As1 Gd1 O3 (space group P63/mmc, #194) by hybrid DFT (HSE06) → theoretical energy band gap 2.2 eV
BaLa3As3S (space group P4/nmm) by DFT (r2SCAN) → theoretical energy band gap 0.1 eV